SiH4 on hydroxylated α-quartz SiO2(0001) with 9.7 geminal (Q2) silanols per nm², not dissociated, surface concentration 0.70E14 cm-2 by RPA+rSE@PBEsol//r2SCAN+rVV10 (remark: not checked against measurements) -> E_ads (negative for stable adsorption) -0.19 eV
gaseous AsH2Br, name: bromoarsine by ωB97M-V//ωB97X-D3(BJ) (remark: not checked against measurements) -> adiabatic ionization potential 9.64 eV, AEA 1.09 eV, vertical detachment energy (VDE) of the anion 2.41 eV
WC (space group P-6m2), free-standing 0.83 nm diameter [10-10] nanowire, 26 atoms per repeat, as W13C13, 300 K, current along the wire by PBEsol on rescaled r2SCAN geometries (remark: not checked against measurements; the k-mesh may miscount a channel) -> ballistic Landauer conductance 2.11 G₀, ballistic electrical conductance divided by cross-section area 0.307 ×10¹⁵ S/m², ballistic conductance per unit area relative to bulk 1.01, electrical conductivity normalized to the bulk value for the same constant relaxation time 0.338, majority-spin fraction of the ballistic conductance 37 %
O-deficient orthorhombic Pca2_1 Hf0.5Zr0.5O2 with uncompensated vacancies on 3.12% of the O sites, σ = 0, Hf16Zr16O62 SQS (one configuration), monodomain, direction 1 = longest axis, direction 3 = +P defined from the fluorite structure by HSE06 (remark: not checked against measurements) -> piezoelectric modulus e33 -1.60 C/m², piezoelectric modulus e31 -1.69 C/m², piezoelectric modulus e32 -1.53 C/m², piezoelectric modulus e15 -0.27 C/m², piezoelectric modulus e24 0.59 C/m²
Si–Si bond scission by OH⁻ in water for the silicon model cluster SiH2(OH)–Si(SiH3)3, extra explicit waters: 3, etchant: 1 M, mechanism: associative by ωB97M-V/SMD//B3LYP-D4 (remark: this method missed its lab check) -> Gibbs free energy of association of the separated reactants into the reactant complex at 25 °C -18.7 kJ/mol, Gibbs free energy of the first transition state (Si-O bond formation) relative to the separated reactants at 25 °C 40.4 kJ/mol, relative free energy ΔG of the adduct IM1 at 25 °C (separated reactants taken as zero) -2.4 kJ/mol, ΔG of the second intermediate vs. separated reactants (bond broken, new group bound to the center, 25 °C) -47.8 kJ/mol, G(TS3, H transfer) − G(isolated reactants) at 25 °C -22.7 kJ/mol, Gibbs free energy of the product complex relative to the separated reactants at 25 °C -94.8 kJ/mol
gas-phase dissociation As(OEt)⁺ → As⁺ + OEt by ωB97M-V//ωB97X-D3(BJ) (remark: not checked against measurements; an atom's spin-orbit lowering may be too small; a structure keeps a stray imaginary mode) -> dissociation energy D_0 4.51 eV
gaseous Mo(NtBu)(OH)2, name: (tert-butylimido)dihydroxomolybdenum by ωB97M-V//ωB97X-D3(BJ) (remark: a ground state's spin is unsure) -> singlet–triplet splitting ΔE_ST (triplet minus singlet, no ZPE) 0.08 eV
InGaZnO4 in a low-density amorphous state at 4.75 g/cm³, O atom (bonded to 1 In, 1 Ga and 1 Zn; 3.81 Å from the defect) at an O vacancy (charge 0; the missing O was bonded to 3 In; nearest metals In at 1.9 Å, In at 2.0 Å, In at 3.0 Å, Zn at 3.3 Å and In at 3.6 Å) by r²SCAN (remark: not checked against measurements; a learned potential made the glass; with the core hole its sign may differ) -> initial-state ΔBE(O 1s) vs. the O mean in the defect-free film 0.37 eV, O 1s binding energy shift in the initial-state approximation, relative to the same atom without the defect 0.03 eV
amorphous In-Ga-Zn oxide (In:Ga:Zn = 1:1:2), Ga atom (bonded to 4 O; 3.63 Å from the defect) at an O vacancy holding one H (charge +1; as H on metal; the missing O was bonded to 1 In, 1 Ga and 2 Zn; nearest metals Zn at 2.0 Å, Zn at 2.0 Å, In at 2.2 Å, Ga at 2.5 Å and Zn at 3.4 Å) by LAK on r2SCAN geometries (remark: such values missed their lab check; a learned potential made the glass) -> ⁷¹Ga quadrupole coupling constant (C_Q) 11.1 MHz
N substituting for S beside an empty S site in the other S sublayer of an unsupported 2H-WS2 monolayer by r2SCAN+rVV10 (remark: a lower bound, as the guest's own compounds aren't counted; not checked against measurements) -> formation energy of the neutral defect under W-rich conditions, with μ_N referenced to N2 gas 1.76 eV, formation energy of the neutral defect under S-rich conditions, with μ_N referenced to N2 gas 4.31 eV
monoclinic ZrO2, lanthanum-for-zirconium substitution, charge 0, spin 1/2, about C1 symmetry, nucleus: Zr with 7 O at 2.01 to 2.34 Å, 2.12 Å from the atom with the most spin by HSE06 (remark: a lower, rearranged state exists; the isotropic part lacks core polarization) -> b(⁹¹Zr) (axial hf coupling, A∥ = a + 2b) -1.10 MHz
wurtzite AlN with La on 8.33% of the cation sites, stress-free, one quasi-random Al44La4N48 cell, single domain by r2SCAN+rVV10 (remark: this method missed its lab check) -> d33 piezoelectric coefficient 6.2 pm/V, d31 piezoelectric coefficient -2.6 pm/V, d15 piezoelectric coefficient -4.5 pm/V, effective d33,f of a film clamped by its substrate, along c 4.46 pm/V
amorphous TiO2 with 4.1 OH per nm², reaction O-H* + Hf(NMe2)4 → O-Hf(NMe2)3* + HNMe2 (Hf(NMe2)4 = tetrakis(dimethylamido)hafnium) at a full inhibitor layer of acetylacetone (enol) (bound by Hacac + OH* → C5H7O2* + H2O; 2.0 per nm²), 1.46 nm² cell by rev-vdW-DF2//r2SCAN+rVV10 (remark: not checked against measurements; one patch of a glass that a learned potential made) -> TS energy relative to separated reactants -0.18 eV, activation barrier relative to the adsorbed state 0.62 eV, ΔE_TS, inhibited minus uninhibited surface, each at its best site 1.59 eV, adsorbed-product state energy with respect to the isolated reactants -1.58 eV, overall energy change of reaction from isolated reactants to isolated products -1.20 eV
zinc-blende SiC, lanthanum-for-silicon substitution, q = -1, defect density 1×10²⁰ cm⁻³, without phonon-carrier scattering by HSE06 (partly with r2SCAN force constants) + T-matrix and Boltzmann transport (remark: the same calculation in r2SCAN missed its lab check on dopants that give free carriers; the defect's scattering is probably a little low; from a small supercell, whose images affect the defect strongly) -> avg. phonon-defect scattering rate (ΔIFC only, f = 2 THz) 0.77 ns⁻¹, avg. phonon-defect scattering rate (ΔIFC only, f = 3 THz) 5.2 ns⁻¹, avg. phonon-defect scattering rate (ΔIFC only, f = 4 THz) 33 ns⁻¹, avg. phonon-defect scattering rate (ΔIFC only, f = 6 THz) 370 ns⁻¹, avg. phonon-defect scattering rate (ΔIFC only, f = 8 THz) 150 ns⁻¹, avg. phonon-defect scattering rate (ΔIFC only, f = 12 THz) 55 ns⁻¹
ZnO (space group P63mc), Mg on Zn's site at the I1 stacking fault on (0001), charge 0 by r²SCAN (remark: not checked against measurements) -> segregation energy at the site closest to the fault plane (negative = bound) 0.005 eV, minimum segregation energy among sites near the fault, negative if attractive 0.000 eV, Δγ per 1% of sites (dilute random solution estimate) 0.4 mJ/m²
Zn atom inserted into amorphous Ta4N5, geometry-optimized from the largest cavities, site average by PBEsol on r2SCAN geometries (remark: not checked against measurements; a learned potential made the glass; the glass settled further at some sites) -> E_sol (ref. bulk Zn) 0.86 eV
Au ad-cluster of 4 atoms on Rh(111), most favorable adsorption geometry found, cluster unreacted with the surface by r2SCAN+rVV10 (remark: this method missed its lab check; a larger cell may hold a lower, longer shape; the slab's magnetism may be an artefact) -> per-atom dissociation energy of the supported cluster into isolated adatoms 0.21 eV, energy to remove one atom from the cluster as an isolated adatom 0.30 eV, energy per metal atom referenced to the bulk phase of the metal 0.14 eV, cluster binding energy per atom with respect to atoms in vacuum (> 0 if bound) 3.67 eV, energy to split into supported clusters of 2 and 2 atoms 0.46 eV
Ru(0001)-(2×2) with 0.25 ML of O in hcp sites, Si atom (bonded to N and 3 C; one of 2 alike) of intact adsorbed SiMe3(NHSiMe3), surface coverage 0.99 nm⁻² by r2SCAN on r2SCAN+rVV10 geometries -> ground-state q_Bader(Si) 2.87 e
gas-phase reaction TiCp2Me2 + H2O → TiCpMe2(OH) + CpH by CCSD(T)//PBE0-D3(BJ) (remark: not checked against measurements; the barrier from the reactants' complex may be much higher) -> enthalpy of activation at 298 K (one step, relative to separated reactants) 110.0 kJ/mol
anatase TiO2 supercell of 8 formula units with 2 Ti replaced by La and 2 Li added interstitially, most stable configuration found, cell and ions fully relaxed, P-1 symmetry, ideal anatase axes (a ≤ b) by PBEsol (remark: not checked against measurements; the anatase cell is partly reconstructed) -> unit cell parameter a 3.749 Å, lattice parameter b 3.851 Å, unit cell parameter c 11.163 Å, V per formula unit 39.44 Å3, largest absolute difference between a cell angle and 90° 11.6 deg
the gas-phase oxidative addition IrCl(CO)2 + H2 → IrH2Cl(CO)2 by ωB97X-D3(BJ) -> interatomic distance across the former H–H bond in the product 1.74 Å, product Mayer bond order (MBO) for the broken H–H bond 0.08, Ir–H internuclear separation for the product's new bond 1.56 Å, Ir–H Mayer bond order in the product (new bond) 0.86, Ir Hirshfeld charge (product) 0.06 e
the gas-phase reaction MoOF3 + NH3 → MoOF2(NH2) + HF by ωB97M(2)//PBE0-D3(BJ) (remark: not checked against measurements; the saddle lies below the separated products; the barrier from the reactants' complex may be much higher) -> enthalpy of activation at 298 K (one step, relative to separated reactants) 17.4 kJ/mol
CH4 on OH/H-terminated Si(100)-(2×1), one of each per dimer, with the OH groups all on one side of the dimer row, not dissociated, surface concentration 0.85E14 cm-2 by r2SCAN+rVV10 -> surface distortion energy 0.01 eV, deformation energy of the adsorbate 0.00 eV, interaction energy of adsorbate and substrate frozen in their adsorbed geometries -0.15 eV, non-local dispersion part of the adsorption energy -0.10 eV, ZPE change on adsorption 0.03 eV, highest normal-mode wavenumber of the adsorbate in the harmonic approximation 3143 cm^-1
Mg + Co system (two neutral atoms in free space), for the lowest-energy unrestricted determinant found by scalar-relativistic LDA (remark: unlike r2SCAN's) -> N_α − N_β at R = 1.8 Å 1
SiMe2(NMe2)2 adsorbed on amorphous Si2N2O with 1.7 NH2, 3.4 OH and 3.4 NH per nm², not dissociated, surface concentration 0.85E14 cm-2 by HSE06-D3//r2SCAN+rVV10 (remark: not checked against measurements; one small patch, and a learned potential made the glass; the surface is metastable, as it has a lower form) -> E_ads (negative for stable adsorption) -0.92 eV
•Si≡Si3 defect near the Al2O3/Si(001) interface, 0.9 Å into the Si from interface 1, the upper (001) face of Si against Al2O3, total charge 0, reaction: Si• + NH3 → Si-NH2 + H by r2SCAN+rVV10 + transition-state theory with a kT/h prefactor (remark: one path at one site in one model; the bonds that change differ from those named; the released atom ends up bonded, not free; not checked against measurements) -> log10 of the zero-point-energy-corrected forward reaction frequency in Hz (s⁻¹) at 125 °C -5.8, log10 of the zero-point-energy-corrected forward reaction frequency in Hz (s⁻¹) at 400 °C 2.1
gas-phase dissociative ionization e⁻ + BCl2(OiPr) → BCl2⁺ + OiPr + 2 e⁻ by ωB97M-V//ωB97X-D3(BJ) (remark: not checked against measurements) -> E_th (thermochemical, 0 K) 13.16 eV
Sc5Pd4Si6 (space group Immm), r2SCAN structure, axes a < b < c by PBEsol -> ρ₀λ product along a (constant mean free path approximation) 22.9 ×10⁻¹⁶ Ω m², resistivity–mean free path product for transport along b, constant-λ approximation 40.2 ×10⁻¹⁶ Ω m², product of bulk resistivity and electron mean free path for current along c, with constant mean free path 66.3 ×10⁻¹⁶ Ω m², ρ_0λ from the directionally averaged conductivity in the constant-mean-free-path approximation 35.9 ×10⁻¹⁶ Ω m²
O-vacancy defect near the interface of an amorphous SiO2 film on amorphous InGaZnO4, at a depth of 1.2 Å in amorphous InGaZnO4 from interface 2, 3-fold coordinated by In by HISS (remark: one site in one model; includes a wider rearrangement of the stack; not converged with the cell's size; a lower structure may be missing; the same calculation in HSE06 missed its lab check) -> effective correlation energy U_eff at charge state +1 -0.79 eV
reaction Ir(acac)3(g) + 9 HCOOH(g) → Ir(s) + 24 CO(g) + 39/2 H2(g), acac: acetylacetonate by RPBE//rev-vdW-DF2 (remark: this method missed its lab check, putting depositions too far uphill) -> electronic contribution to the reaction energy 25.80 eV, free energy change of the reaction at 200 °C, 1 bar of each gas -2.00 eV, free energy change of the reaction at 300 °C, 1 bar of each gas -6.69 eV, free energy change of the reaction at 400 °C, 1 bar of each gas -11.40 eV
reaction Ni(acac)2* → Ni(CH3C(O)CC(CH3)O)(acac)* + H* on Al/Ni-terminated NiAl(110), acac: acetylacetonate by rev-vdW-DF2 (remark: this method missed its lab check; a much lower path may exist) -> barrier height from the adsorbed reactant to the transition state 1.79 eV, E_TS − E(gas-phase reactant) 0.02 eV
polar orthorhombic (Pca21) HfO2 with In on 3.12% of the cation sites and Ta on 3.12% of the cation sites, stress-free, one quasi-random Hf30InTaO64 cell, single domain, axis 1 the long one and 3 along the polarization as counted from fluorite by HSE06 (remark: not checked against measurements) -> piezoelectric modulus e33 -1.33 C/m², piezoelectric modulus e31 -2.05 C/m², piezoelectric modulus e32 -1.43 C/m², piezoelectric modulus e15 -0.33 C/m², piezoelectric modulus e24 0.53 C/m²